DFT results

formula	space group	case	theory	result
CsRbBi2S4	C2	-	GGA-PBEsol	lowest zone-center optical phonon frequency (negative if imaginary) 33.61 cm-1
SnB2O3Br2	P31m, No. 157	-	r2SCAN+rVV10	lowest zone-center optical phonon frequency (negative if imaginary) -110.7 cm-1
Mo2SSe2Te	P3m1, No. 156	-	LDA	lowest zone-center optical phonon frequency (negative if imaginary) 30.01 cm-1
In3YSb2Se6	Cm	-	LDA	lowest zone-center optical phonon frequency (negative if imaginary) 46.67 cm-1
Ir2NiGa	P4/mmm, No. 123	-	HSE	lowest zone-center optical phonon frequency (negative if imaginary) 86.13 cm-1
Zr3Co4Ge4	Immm, No. 71	-2.4% biaxial strain in the (001) plane	PET-OMat-S (machine-learned potential)	lowest zone-center optical phonon frequency (negative if imaginary) 94.87 cm-1
RuAu3	Cmmm, No. 65	on the lattice of RuRh3	GGA-PBEsol	lowest zone-center optical phonon frequency (negative if imaginary) 95.01 cm-1; electron-phonon coupling constant λ 0.271; electronic mean free path at T = 300 K 10.31 nm
WIr2Si2	P-3m1, No. 164	-	GGA-PBEsol	lowest zone-center optical phonon frequency (negative if imaginary) 90.09 cm-1; basal-plane ρe-ph at 300 K 34.45 μΩ-cm; c-axis electron-phonon resistivity at 300 K 34.89 μΩ-cm; electron-phonon coupling constant λ 0.900; electronic mean free path at T = 300 K 2.881 nm
CrB-type zirconium monosilicide	-	-	LDA	lowest zone-center optical phonon frequency (negative if imaginary) 163.8 cm-1
CaClI	C2/m, No. 12	+1.5% uniaxial strain along [001]	HSE06+D3	lowest zone-center optical phonon frequency (negative if imaginary) 44.08 cm-1
CsPdBr3	C2/m, No. 12	-	GGA-PBEsol	lowest zone-center optical phonon frequency (negative if imaginary) 22.77 cm-1
TaMoGe2Si2	Amm2, No. 38	-	GGA-PBEsol	lowest zone-center optical phonon frequency (negative if imaginary) 129.4 cm-1; electron-phonon coupling constant λ 0.230; electronic mean free path at T = 300 K 11.91 nm
Cd4Co	I4/m, No. 87	+2.25% biaxial strain in the (001) plane	HSE	lowest zone-center optical phonon frequency (negative if imaginary) 40.10 cm-1
NbAl2	P6/mmm, No. 191	-	LDA	lowest zone-center optical phonon frequency (negative if imaginary) 107.9 cm-1
Ni2GeO4	Fd-3m	-	HSE12s	lowest zone-center optical phonon frequency (negative if imaginary) 171.3 cm-1
BaCaCdSb2	Cmc21, No. 36	-	GGA-PBEsol	lowest zone-center optical phonon frequency (negative if imaginary) 50.15 cm-1
TiMoNi2Zn2	P-3m1, No. 164	-	SevenNet-0 (machine-learned potential)	lowest zone-center optical phonon frequency (negative if imaginary) 76.76 cm-1
MgCd3Zn2O6	P3m1, No. 156	-	r²SCAN	lowest zone-center optical phonon frequency (negative if imaginary) 27.84 cm-1; orientation-averaged phonon thermal conductivity at 300 K 8.054 W/m·K; phonon thermal conductivity κph in the plane normal to c at 300 K 10.41 W/m·K; isotropic average of the lattice thermal conductivity tensor at 300 K in the absence of isotopic disorder 8.393 W/m·K
Mg2SeTe	R3m, No. 160	-	PET-OMat-S (machine-learned potential)	lowest zone-center optical phonon frequency (negative if imaginary) 43.21 cm-1
Ge3Si5	R3m, No. 160	+0.8% uniaxial strain along [0001]	Tersoff (force field)	lowest zone-center optical phonon frequency (negative if imaginary) 79.59 cm-1
HfMo2C3	P-3m1, No. 164	-	GGA-PBEsol	lowest zone-center optical phonon frequency (negative if imaginary) 79.00 cm-1
LaIr2B2N	I4/mmm, No. 139	+0.8% uniaxial strain along [001]	r²SCAN	lowest zone-center optical phonon frequency (negative if imaginary) 102.5 cm-1
ilmenite-type calcium stannate	-	-3% uniaxial strain along [11-20], other dimensions held	rigid-ion Morse (force field)	lowest zone-center optical phonon frequency (negative if imaginary) 179.8 cm-1
MgTlSb	P4/nmm, No. 129	-	GGA-PBEsol	lowest zone-center optical phonon frequency (negative if imaginary) 38.92 cm-1